Simulation summary

## BaSr3Sb2O (I4mm)
DFT-PBEsol results
volume per atom: 30.9 A^3/atom